1. Cs2PuCl6 [P-3m1]: r2SCAN (remark: doubtful) hole eff. mass (directional harmonic avg.) 2.091 m₀
2. LiAgHgSiS4 [Pc]: r2SCAN hole eff. mass (directional harmonic avg.) 1.085 m₀
3. CaPdO3 [P63/mmc], at 8 GPa: mBJ hole eff. mass (directional harmonic avg.) 2.415 m₀
4. MgGeO3 ilmenite, -0.5% uniaxial strain along [1-100]: HSE06 (remark: doubtful) hole eff. mass (directional harmonic avg.) 1.546 m₀
5. C2H5O3Re [P21/c], at 6 GPa: rVV10 (remark: doubtful) hole eff. mass (directional harmonic avg.) 2.682 m₀
6. C3H5AuClN [P21/m], at 4 GPa: r2SCAN+D3(BJ) hole eff. mass (directional harmonic avg.) 1.953 m₀
7. Bi4SSeTe4 [Cm]: MS1 hole eff. mass (directional harmonic avg.) 0.278 m₀
8. Sc3Cu3SeS5 [P31m]: r2SCAN hole eff. mass (directional harmonic avg.) 0.605 m₀
9. N [P63/mmc], +2% biaxial strain in the (0001) plane: PBEsol+D3 (remark: doubtful) hole eff. mass (directional harmonic avg.) 3.317 m₀
10. BaMg2P2O8 [P-3], -3% biaxial strain in the (0001) plane, other dimensions held: rSCAN (remark: doubtful) hole eff. mass (directional harmonic avg.) 4.952 m₀
11. Ba8Sn3GeP8 [P1]: r2SCAN (remark: doubtful) hole eff. mass (directional harmonic avg.) 0.660 m₀
12. AgBC4N4 [P-43m], +0.8% uniaxial strain along [001]: LDA (remark: doubtful) hole eff. mass (directional harmonic avg.) 5.385 m₀
13. MgBeZn4Se6 [P3m1]: GLLB-SC hole eff. mass (directional harmonic avg.) 0.400 m₀
14. Ge2Bi2S5 [P-3m1]: GLLB-SC (remark: doubtful) hole eff. mass (directional harmonic avg.) 0.406 m₀
15. YSc2Al2N5 [C2/m], +1% biaxial strain in the (001) plane: r2SCAN hole eff. mass (directional harmonic avg.) 0.478 m₀, energy difference ΔE with respect to the unstrained lattice 3.102 meV atom⁻¹, average in-plane stress (σ_xx + σ_yy)/2 (tensile > 0) 4.714 GPa
16. BaHfPb2O6 [F-43m]: PBEsol (remark: doubtful) hole eff. mass (directional harmonic avg.) 1.753 m₀